Calculated properties

PBEsol on HSE06 geometries predicts that an Y substitutional on Al paired with a Hf substitutional on Al in AlN (spin-1/2 center with charge 0 and roughly C1 symmetry) has a total net spin on aluminum atoms of 0.21 electrons, a total net spin on hafnium atoms of 0.28 electrons, a total net spin on nitrogen atoms of 0.32 electrons and a total net spin on yttrium atoms of 0.20 electrons.